Simulation summary

α-quartz SiO2 (space group P3221), Ir on Si's site, charge -3, spin 1, about C1 symmetry, nucleus: O with 2 Si at 1.58 to 1.68 Å, 3.23 Å from the atom with the most spin
functional: r2SCAN on HSE06 geometries
remark: the ground state is unsure
quadrupolar coupling constant χ of oxygen-17: -5.04 MHz
Voronoi atomic spin population ρ: 0.022 electrons

CCH₂CHC* → CCHCHC* + H* on Ir(211)
functional: r2SCAN+rVV10//rev-vdW-DF2
remark: not checked against measurements
reaction energy at infinite separation of the adsorbed species: -0.36 eV

Al₂BaSi₂ (space group Pnma, No. 62), relaxed using the r2SCAN functional, b the shortest axis and c the longest
functional: r2SCAN with spin–orbit coupling
remark: its Fermi surface is small, so slight doping could change this greatly
ballistic conductance per unit area across the (001) plane: 0.0230 ×10¹⁵ S/m²
ballistic conductance per unit area across the (100) plane: 0.0348 ×10¹⁵ S/m²
ballistic conductance per unit area across the (010) plane: 0.0553 ×10¹⁵ S/m²
ballistic conductance per unit area across the (110) plane: 0.0528 ×10¹⁵ S/m²
ballistic conductance per unit area across the (101) plane: 0.0310 ×10¹⁵ S/m²
ballistic conductance per unit area across the (011) plane: 0.0523 ×10¹⁵ S/m²

the reaction Mo(NH)Br2* → MoBr2* + NH* on Mo/N-terminated β-Mo2N(001)
functional: r2SCAN+rVV10//rev-vdW-DF2
remark: this method puts whole depositions too far uphill
reaction energy at infinite separation of the adsorbed species: -0.01 eV

low-density non-crystalline InGaZnO₄ (mass density 5.24 g/cm³), O atom (bonded to 2 In and 1 Zn; 2.08 Å from the defect) at an O vacancy holding one H (charge -1; as H on metal; the missing O was bonded to 1 In and 2 Zn; nearest metals In at 1.7 Å, Zn at 1.8 Å, Zn at 1.9 Å, Zn at 2.5 Å and Zn at 3.2 Å)
functional: r²SCAN
remark: not checked against measurements; a learned potential made the glass; metals trap two of the electrons, and in HSE06 such forms are almost never as stable as charge +1; without the cell's charged background, about 0.2 eV higher per unit of positive charge; with the core hole its sign may differ
initial-state ΔBE(O 1s) vs. the O mean in the defect-free film: -0.70 eV
initial-state O 1s core-level binding energy shift relative to the same atom in the defect-free structure: 0.14 eV

aqueous conversion of [In(C4H5NO4)(H2O)3]⁺ (octahedral, singlet, ligand bound by 1 amine N and 2 carboxyl O) to [In(C4H6NO4)(OH)(H2O)4]⁺ (octahedral, singlet, ligand bound by 1 carboxyl O, protonated at amine N), balanced by liquid water; ligand, in any protonation state: L-aspartate
functional: r2SCAN-D4/SMD//B3LYP-D4 with no outer waters
remark: not checked against measurements
standard Gibbs energy difference (products − reactants) at 25 °C: -2.7 kJ/mol

second transition state in the aqueous cleavage of the Al-N bond of [Al(OH)3-NH2]⁻ (a cluster model of AlN in an alkali) by H3PO4, 3 further explicit waters, etchant at 1 mol/L, a path on which the metal first binds the new group; at this point: Al-N breaks
functional: B3LYP-D4/C-PCM
d(Al–N) for the bond to the leaving group: 3.109 Å
imaginary frequency (absolute value): 110 1/cm

bixbyite diindium trioxide, Cu atom occupying an In lattice site, S6-symmetric In site, neutral, 2 unpaired electrons, 1e20 defects/cm³, 300 K, relaxation-time approximation
functional: r2SCAN + T-matrix and Boltzmann transport
remark: this method missed its lab check; leaves out scattering by the defect's spin or reorientation
upper cutoff frequency for 50% of the cumulative phonon thermal conductivity: 1.5 THz
MFP at the 50% point of the phonon thermal conductivity accumulation function: 120 nm

SiCl₂I₂ on tetragonal WSi₂(112) with Si termination
functional: rev-vdW-DF2
remark: an adsorbate has partly split
smallest bond length between Cl of the adsorbate and Si of the surface: 2.33 Å
smallest bond length between I of the adsorbate and Si of the surface: 2.58 Å
longest Cl-Si bond length in the adsorbate: 2.39 Å
longest Si-I bond length in the adsorbate: 3.09 Å

OH- and NH-terminated β-Si₃N₄(0001) (6.0 OH/nm², 6.0 NH/nm²), reaction C3H9Si* + H2 → C3H10Si + H* at a full inhibitor layer of (dimethylamino)trimethylsilane (bound by SiMe3(NMe2) + H* → SiC3H9* + C2H7N; 2.0 per nm²), surface cell area 1.50 nm²
functional: optB88-vdW//r2SCAN+rVV10
remark: r2SCAN+rVV10 missed its lab check on layers' densities and losses; the slab has a lower form
ΔE‡ (from the adsorbed state): 2.64 eV
transition-state energy relative to the separated reactants: 2.59 eV
energy of the adsorbed products relative to the separated reactants: 1.02 eV
reaction energy from the separated reactants to the separated products: 1.60 eV
gaseous product desorption energy: 0.58 eV

HfO₂:Sc,F (Pbcn, Sc cation fraction 3.12%, F anion fraction 1.56%), stress-free, Hf₃₁ScO₆₃F SQS supercell, one configuration
functional: r2SCAN+rVV10
remark: not checked against measurements
energy difference from the polar Pca2_1 phase, E − E(Pca2_1): 70.1 meV per formula unit

electron-impact dissociative attachment of AsH₂(OH) gas forming AsH(OH) and H⁻
functional: ωB97M-V//ωB97X-D3(BJ)
remark: not checked against measurements
reaction threshold energy from thermochemistry at 0 K: 2.14 eV

isolated Be⁰–Co⁰ atom pair, lowest state found, a positive value means Co is the positive end of the dipole
functional: scalar-relativistic r2SCAN
electric dipole moment at an internuclear distance of 0.8 Å: -2.45 D
electric dipole moment at an internuclear distance of 0.9 Å: -0.99 D
electric dipole moment at an internuclear distance of 1 Å: 0.24 D
electric dipole moment at an internuclear distance of 1.1 Å: 0.27 D
electric dipole moment at an internuclear distance of 1.2 Å: 0.67 D
electric dipole moment at an internuclear distance of 1.3 Å: 0.91 D

Zr2PdH2 (space group I4/mmm), r2SCAN structure
functional: HSE
ballistic conductance per unit area across the (001) plane: 0.722 ×10¹⁵ S/m²
ballistic conductance per unit area across the (100) plane: 0.766 ×10¹⁵ S/m²
ballistic conductance per unit area across the (110) plane: 0.782 ×10¹⁵ S/m²
ballistic conductance per unit area across the (101) plane: 0.781 ×10¹⁵ S/m²
ballistic conductance per unit area across the (111) plane: 0.794 ×10¹⁵ S/m²

amorphous indium-gallium oxide (1:5 In:Ga), O atom (bonded to 3 Ga; 3.36 Å from the defect) at interstitial H (charge -1; as H on metal; nearest metals Ga at 1.7 Å, In at 2.0 Å, Ga at 3.1 Å, Ga at 3.2 Å and Ga at 3.2 Å)
functional: r²SCAN
remark: not checked against measurements; a learned potential made the glass; usually not the lowest form at this charge; includes a lasting rearrangement of the glass; without the cell's charged background, about 0.2 eV higher per unit of positive charge; with the core hole its sign may differ
initial-state ΔBE(O 1s) vs. the O mean in the defect-free film: -0.05 eV
initial-state O 1s core-level binding energy shift relative to the same atom in the defect-free structure: -0.03 eV

Ta(cyclo[CCHCHCHCH])Cp adsorbed on Si-terminated TaSi2(10-12)
functional: RPBE//rev-vdW-DF2
remark: the same calculation in rev-vdW-DF2 missed its lab check
reaction energy of formation from solid tantalum, gaseous CH₄ and gaseous H₂: 12.09 eV